DFT results

r²SCAN+SOC predicts that TiCu3 (space group Fm-3m) (on the lattice of VCu3) has a density of states within about 0.2 eV of the Fermi level of 0.655 states/eV per atom.
BLYP gives WNi$_4$ (space group I4/m) a density of states within about 0.2 eV of the Fermi level of 0.999 states/eV per atom.